SevenNet-l3i5 (machine-learned potential) run on AgPd8 in #139 finished: shear modulus (VRH average) = 46.91 GPa, VRH-averaged elastic modulus E = 128.1 GPa, second-order elastic constant C11 = 241.6 GPa, second-order elastic constant C12 = 92.40 GPa, second-order elastic constant C13 = 141.6 GPa, second-order elastic constant C33 = 190.2 GPa